DFT results

transition-state theory on rev-vdW-DF2//r2SCAN+rVV10 predicts that the reaction O-H* + SiMe2(tBu)(NMe2) → O-SiMe2(tBu)* + HNMe2 (SiMe2(tBu)(NMe2) = (tert-butyl)(dimethylamino)dimethylsilane) on amorphous SiO2 with 4.1 OH per nm² (1.45 nm² cell, gas at 10 Pa) (remark: this method missed its lab check on sticking probabilities; a lower path may exist; one patch of a glass that a learned potential made; the slab has a lower form) has an Arrhenius activation energy of the surface reaction starting from the adsorbed state at 250 °C of 0.79 eV, a log10 of the rate constant from the adsorbed state in s⁻¹ at 250 °C of 4.4, a log10(k_−1/s⁻¹) for the reverse step at 250 °C of -0.6 and a log10 of the reactive sticking probability at 250 °C of -6.2.